Calculated properties

[HSE06] orthorhombic In1 S6 Y3 (space group Cmc2₁, #36): theoretical direct gap Eg^dir = 3.17 eV, theoretical band gap with SOC = 3.02 eV
[r2SCAN] hexagonal B4 Li1 Nb1 (space group P6/mmm, #191): TDDFT absorption depth at 30.4 nm = 15.9 nm, TDDFT absorption depth at 58.4 nm = 11.5 nm, TDDFT reflectance at 30.4 nm = 1.17 %, TDDFT reflectance at 58.4 nm = 20.8 %
[Boltzmann equation in r2SCAN+rVV10] tetragonal Ba2 I1 In1 O3 (space group P4/nmm, #129): r2SCAN BTE coherent share of κ_lat at 300 K = 12.45 %, average frequency-normalised phonon linewidth at 300 K (Boltzmann transport, r2SCAN) = 5.04 %, mean κ_lat at T = 300 K obtained by solving the phonon Boltzmann equation with r2SCAN force constants = 1.81 W/mK
[r2SCANh] triclinic O6 Sb1 Ta1 Ti1 (space group P1̄, #2): theoretical energy gap = 3.51 eV
[r2SCAN] rhombohedral B2 Na3 Pt7 (space group R3̄m, #166), (0001) surface plane: electron work function = 3.43 eV
[Boltzmann equation in r2SCAN] monoclinic Cd3 S1 Te2 (space group Cc, #9), temperature: 300: mean κ_lat at T = 300 K obtained by solving the phonon Boltzmann equation with r2SCAN force constants = 3.58 W/mK, lattice thermal conductivity along the least conductive direction at 300 K (BTE, r2SCAN) = 3.42 W/mK, κL,max/κL,min at 300 K (r2SCAN, BTE) = 1.11, average frequency-normalised phonon linewidth at 300 K (Boltzmann transport, r2SCAN) = 2.05 %, r2SCAN BTE coherent share of κ_lat at 300 K = 2.88 %
[r2SCAN] cubic Al1 La3 O1 (space group Pm3̄m, #221): shear modulus μ = 41 GPa, elastic modulus = 103 GPa
[HSE06] triclinic Na2 O25 Ti12 (space group P1, #1): electronic part of the relative permittivity (εel) = 4.45, lowest optical phonon frequency at Γ = 43 cm⁻¹, highest optical phonon frequency for q → 0 including the nonanalytic term = 1031 cm⁻¹
[r2SCAN+rVV10] tetragonal Sr1 Te2 (space group I4/mcm, #140): density = 5.49 g/cm3, energy above the convex hull of competing phases = 14 meV atom⁻¹, atomization energy per atom = 3.64 eV atom⁻¹
[r2SCAN] trigonal Ag1 Cl6 Cr1 Rb2 (space group P3̄m1, #164): density = 3.21 g/cm3, energy above the convex hull of competing phases = 10 meV atom⁻¹, atomization energy per atom = 3.24 eV atom⁻¹
[Boltzmann equation in r2SCAN+rVV10] chalcopyrite copper aluminium diselenide (space group I4̄2d, #122): r2SCAN BTE coherent share of κ_lat at 300 K = 1.86 %, κL,max/κL,min at 300 K (r2SCAN, BTE) = 1.05, lattice thermal conductivity along the least conductive direction at 300 K (BTE, r2SCAN) = 6.07 W/mK, average frequency-normalised phonon linewidth at 300 K (Boltzmann transport, r2SCAN) = 1.56 %, average lattice thermal conductivity at 300 K (r2SCAN+rVV10) = 6.17 W/mK
[derived from AMSET without the carriers' screening of phonons (r2SCAN's bands fitted to HSE06's, with spin-orbit coupling), and from the phonons' Boltzmann equation (r2SCAN)] trigonal Ag1 O6 Sb1 Te1 (space group P3̄1c, #163): figure of merit zT at 600 K and optimal electron doping, with κl scaled from its 300 K value = 0.064